Calculated properties

Within SCAN, InAlN2 in P3m1, #156 (remark: doubtful: it includes the strain energy of another functional's geometry) is found to have a formation enthalpy of -0.73 eV atom⁻¹.

Measurements on BaSi2 (Pnma) find a formation enthalpy of -36.6 kcal/mol (298 K). cubic barium silicide in P4132, #213 was studied in GGA-PBEsol, where its formation enthalpy equals -0.43 eV atom⁻¹.

Within PET-OMat-S (machine-learned potential), Ba3SeTe2 in P-6m2, #187 (P-6m2 configuration, 19% heteroatomic pairs) is found to have a formation enthalpy of -1.83 eV atom⁻¹.

Ba2TiZrO6 in P4/mmm was studied in MACE-MPA-0+D3(BJ) (machine-learned potential), where its formation enthalpy equals -3.38 eV atom⁻¹.

Within GGA-PBEsol, Pt2Ni3Ge2Si3 in P3m1, #156 is found to have a formation enthalpy of -0.14 eV atom⁻¹.

Within GGA-PBE, dimercury oxide (Hg2O) in Pn-3m, #224 is found to have a formation enthalpy of 0.09 eV atom⁻¹.

Within SCAN, Pt2NCl in P-4m2, #115 (remark: doubtful: it includes the strain energy of another functional's geometry) is found to have a formation enthalpy of 0.27 eV atom⁻¹.

In the lab, KCNS (Pbcm) shows a formation enthalpy of -200.2 kJ/mol (298 K). Within LAK, KCNS in Pbcm, #57 is found to have a formation enthalpy of -0.64 eV atom⁻¹.

Sb2AlAs3 in I-4m2, #119 was studied in PET-OMat-S (machine-learned potential), where its formation enthalpy equals 0.10 eV atom⁻¹.

Within GGA-PBE, CrNiSTe in P3m1, #156 (remark: doubtful: it includes the strain energy of another functional's geometry) is found to have a formation enthalpy of 0.01 eV atom⁻¹.

Within GGA-PBEsol, Pt2Pd4Ge2Si in Pm, #6 (remark: doubtful: it includes the strain energy of another functional's geometry) is found to have a formation enthalpy of -0.58 eV atom⁻¹.

WBiI in P-6m2, #187 was studied in rev-vdW-DF2, where its formation enthalpy equals 0.58 eV atom⁻¹.

Within GGA-PBE, MoTaC2 in P-3m1, #164 is found to have a formation enthalpy of -0.10 eV atom⁻¹.

Pb2TiMoO6 in Fm-3m, #225 was studied in GGA-PBEsol, where its formation enthalpy equals -2.11 eV atom⁻¹.

Au2Ni3In2 in Cm, #8 was studied in GGA-PBE, where its formation enthalpy equals -0.04 eV atom⁻¹.

Ba3BVO7 in P63mc, #186 was studied in PBE+U, where its formation enthalpy equals -3.05 eV atom⁻¹.